First-principles data

* NbV, (010) film, about 14 Å thick ({110} on the underlying cubic axes), with W for the outermost V: PBE mean density of states in a window of roughly ±0.2 eV centred on E_F 1.257 states/eV per atom
* In, (110) slab, t ≈ 13 Å, outermost In atoms replaced with W: PBEsol mean density of states in a window of roughly ±0.2 eV centred on E_F 1.141 states/eV per atom
* tetragonal CeNi2GaAs [I4mm], (100) slab, 6.1 Å thick: r²SCAN (remark: doubtful) mean density of states in a window of roughly ±0.2 eV centred on E_F 1.695 states/eV per atom
* trigonal Zr2NbC2N [P-3m1], (10-10) slab, 5.6 Å thick: r²SCAN+SOC mean density of states in a window of roughly ±0.2 eV centred on E_F 0.596 states/eV per atom
* HfSn [P213], (001) surface, 11.2 Å film: PBEsol mean density of states in a window of roughly ±0.2 eV centred on E_F 0.632 states/eV per atom
* 1T-TiSe2, 2D sheet, 4 monolayers: PBE+D3(BJ) mean density of states in a window of roughly ±0.2 eV centred on E_F 0.304 states/eV per atom
* monoclinic TiSnSe4 [P2/m], 2D sheet, 1 monolayer: optB88-vdW mean density of states in a window of roughly ±0.2 eV centred on E_F 0.240 states/eV per atom
* LaCu2Si2 [I4/mmm], (100) surface, 6.2 Å film: PBEsol (remark: doubtful) mean density of states in a window of roughly ±0.2 eV centred on E_F 0.614 states/eV per atom